| Crystal | Case | Theory | Remark | Result |
|---|---|---|---|---|
| amorphous In-Ga-Zn oxide (In:Ga:Zn = 4:2:3) | Ga atom (bonded to 4 O; 2.30 Å from the defect) at an O vacancy (charge +2; the missing O was bonded to 1 In, 1 Ga and 1 Zn; nearest metals Zn at 2.2 Å, In at 2.2 Å, Ga at 2.3 Å, Zn at 3.3 Å and In at 3.4 Å) | DFT-r2SCAN | such values missed their lab check; a learned potential made the glass | quadrupole coupling C_Q of ⁷¹Ga 24.2 MHz; field-gradient asymmetry η 0.59 |
| amorphous oxide with a metal composition of In:Ga:Zn = 1:2:1 | Ga atom (bonded to 5 O; 3.85 Å from the defect) at interstitial H (charge -1; as H on metal; nearest metals Ga at 1.7 Å, Zn at 1.7 Å, Ga at 2.5 Å, Zn at 2.7 Å and Ga at 3.0 Å) | HSE06 on r2SCAN geometries | such values missed their lab check; a learned potential made the glass; usually not the lowest form at this charge; includes a lasting rearrangement of the glass | quadrupole coupling C_Q of ⁷¹Ga -10.9 MHz |
| amorphous oxide with a metal composition of In:Ga:Zn = 2:1:1 | Ga atom (bonded to 4 O; to 5 O without the defect; 3.55 Å from the defect) at an O vacancy holding two H (charge +2; as one H on metal and a hydroxyl; the missing O was bonded to 2 Ga and 1 Zn; nearest metals Ga at 1.8 Å, Ga at 1.9 Å, Zn at 2.1 Å, Ga at 2.5 Å and Ga at 3.7 Å) | DFT-r2SCAN | such values missed their lab check; a learned potential made the glass | quadrupole coupling C_Q of ⁷¹Ga 20.2 MHz; field-gradient asymmetry η 0.67 |
| amorphous InGaZnO₄ cooled from the melt at 270 K/ps | Ga atom (bonded to 4 O at 1.82 to 1.89 Å) (the 2nd highest in coupling of 3 such), pristine, quenched model 6 | LAK on r2SCAN geometries | such values missed their lab check; a learned potential made the glass | quadrupole coupling C_Q of ⁷¹Ga 18.5 MHz |
| a-InGaO (In:Ga = 1:1) | Ga atom (with a share of the trapped electrons; neighbours O at 1.86, 1.88 and 1.89 Å; nearest metal Ga at 2.45 Å; 1.58 Å from the defect) at an O vacancy (charge 0; the missing O was bonded to 1 In and 2 Ga; nearest metals Ga at 1.4 Å, Ga at 1.6 Å, In at 2.6 Å, In at 3.8 Å and In at 3.9 Å) | HSE06 on r2SCAN geometries | such values missed their lab check; a learned potential made the glass; the sign means little, as η is near 1 | quadrupole coupling C_Q of ⁷¹Ga 21.3 MHz; field-gradient asymmetry η 0.87 |
| amorphous In-Ga oxide (In:Ga = 1:5) | Ga atom (bonded to 5 O at 1.89 to 2.10 Å), defect-free, quenched sample 1 | HSE06 on r2SCAN geometries | such values missed their lab check; a learned potential made the glass | quadrupole coupling C_Q of ⁷¹Ga 11.4 MHz |
| amorphous In-Ga-Zn oxide (In:Ga:Zn = 2:3:1) | Ga atom (bonded to 5 O; 2.43 Å from the defect) at an O vacancy holding two H (charge +2; as one H on metal and a hydroxyl; the missing O was bonded to 1 In and 2 Ga; nearest metals Ga at 2.0 Å, In at 2.0 Å, Ga at 2.5 Å, Zn at 3.5 Å and Ga at 3.5 Å) | DFT-r2SCAN | such values missed their lab check; a learned potential made the glass | quadrupole coupling C_Q of ⁷¹Ga 17.5 MHz; field-gradient asymmetry η 0.84 |
| amorphous oxide with a metal composition of In:Ga:Zn = 5:1:3 | Ga atom (bonded to 4 O; 3.85 Å from the defect) at interstitial H (charge -1; as H on metal; nearest metals In at 1.8 Å, In at 2.3 Å, In at 2.4 Å, Zn at 2.7 Å and In at 3.4 Å) | DFT-r2SCAN | such values missed their lab check; a learned potential made the glass; usually not the lowest form at this charge; includes a lasting rearrangement of the glass | quadrupole coupling C_Q of ⁷¹Ga -8.2 MHz; field-gradient asymmetry η 0.66 |
| amorphous In-Ga-Zn oxide (In:Ga:Zn = 2:2:1) | Ga atom (bonded to 5 O; 3.96 Å from the defect) at interstitial H (charge -1; as H on metal; nearest metals Ga at 1.8 Å, Zn at 1.9 Å, In at 2.0 Å, Ga at 3.3 Å and Zn at 3.7 Å) | HSE06 on r2SCAN geometries | such values missed their lab check; a learned potential made the glass; usually not the lowest form at this charge | quadrupole coupling C_Q of ⁷¹Ga 16.2 MHz |
| amorphous oxide with a metal composition of In:Ga:Zn = 3:2:1 | Ga atom (bonded to 4 O; 3.37 Å from the defect) at an O vacancy (charge +2; the missing O was bonded to 2 In and 1 Ga; nearest metals In at 2.2 Å, Ga at 2.3 Å, In at 2.6 Å, In at 3.0 Å and Ga at 3.4 Å) | HSE06 on r2SCAN geometries | such values missed their lab check; a learned potential made the glass | quadrupole coupling C_Q of ⁷¹Ga 16.4 MHz |
| amorphous oxide with a metal composition of In:Ga:Zn = 3:1:2 | Ga atom (bonded to 5 O at 1.86 to 2.06 Å), pristine, quenched model 3 | DFT-r2SCAN | such values missed their lab check; a learned potential made the glass | quadrupole coupling C_Q of ⁷¹Ga -17.4 MHz; field-gradient asymmetry η 0.60 |
| amorphous oxide with a metal composition of In:Ga:Zn = 1:3:6 | Ga atom (bonded to 4 O; 3.15 Å from the defect) at an O vacancy holding one H (charge +1; as H on metal; the missing O was bonded to 1 In and 2 Zn; nearest metals Zn at 1.9 Å, In at 2.1 Å, Zn at 2.4 Å, Zn at 3.0 Å and Zn at 3.0 Å) | LAK on r2SCAN geometries | such values missed their lab check; a learned potential made the glass | quadrupole coupling C_Q of ⁷¹Ga 10.8 MHz |
| amorphous oxide with a metal composition of In:Ga:Zn = 1:1:2 | Ga atom (bonded to 4 O at 1.81 to 1.89 Å), pristine, quenched model 5 | HSE06 on r2SCAN geometries | such values missed their lab check; a learned potential made the glass | quadrupole coupling C_Q of ⁷¹Ga -12.2 MHz |
| amorphous-phase Ga₂O₃ | Ga atom (bonded to 4 O at 1.82 to 1.88 Å), pristine, quenched model 3 | r2SCAN with semicore states | such values missed their lab check; a learned potential made the glass | quadrupole coupling C_Q of ⁷¹Ga 25.5 MHz |
| amorphous oxide with a metal composition of In:Ga:Zn = 1:3:2 | Ga atom (neighbours O at 1.84, 1.85 and 1.90 Å; H at 1.53 Å; nearest metal Ga at 2.83 Å; 1.53 Å from the defect) at an O vacancy holding one H (charge -1; as H on metal; the missing O was bonded to 3 Ga; nearest metals Ga at 1.6 Å, Ga at 1.8 Å, Ga at 2.1 Å, Ga at 3.4 Å and Ga at 3.6 Å) | LAK on r2SCAN geometries | such values missed their lab check; a learned potential made the glass; metals trap two of the electrons, and in HSE06 such forms are almost never as stable as charge +1 | quadrupole coupling C_Q of ⁷¹Ga -29.5 MHz; field-gradient asymmetry η 0.71 |
| a-GaZnO (Ga:Zn = 2:1) | Ga atom (bonded to 4 O at 1.80 to 1.90 Å), pristine, quenched model 1 | r2SCAN with semicore states | such values missed their lab check; a learned potential made the glass | quadrupole coupling C_Q of ⁷¹Ga -25.0 MHz |
| amorphous oxide with a metal composition of In:Ga:Zn = 5:1:6 | Ga atom (bonded to 4 O; 2.83 Å from the defect) at interstitial H (charge -1; as H on metal; nearest metals Zn at 1.7 Å, Zn at 1.7 Å, Ga at 2.8 Å, Zn at 3.0 Å and In at 3.1 Å) | HSE06 on r2SCAN geometries | such values missed their lab check; a learned potential made the glass; usually not the lowest form at this charge | quadrupole coupling C_Q of ⁷¹Ga 16.5 MHz |
| amorphous oxide with a metal composition of In:Ga:Zn = 1:4:1 | Ga atom (bonded to 4 O; 2.81 Å from the defect) at an O vacancy holding two H (charge +2; as one H on metal and a hydroxyl; the missing O was bonded to 3 Ga; nearest metals Ga at 1.8 Å, Ga at 2.4 Å, Ga at 2.8 Å, Ga at 2.9 Å and Ga at 3.1 Å) | HSE06 on r2SCAN geometries | such values missed their lab check; a learned potential made the glass | quadrupole coupling C_Q of ⁷¹Ga 19.4 MHz |
| a-InGaO (In:Ga = 1:2) | Ga atom (bonded to 5 O; to 4 O without the defect; 2.50 Å from the defect) at interstitial H (charge -1; as a hydroxyl; nearest metals Ga at 2.5 Å, In at 2.6 Å, Ga at 2.6 Å, In at 2.8 Å and Ga at 2.9 Å) | DFT-r2SCAN | such values missed their lab check; a learned potential made the glass; metals trap two of the electrons, and in HSE06 such forms are almost never as stable as charge +1; includes a lasting rearrangement of the glass | quadrupole coupling C_Q of ⁷¹Ga -13.6 MHz; field-gradient asymmetry η 0.67 |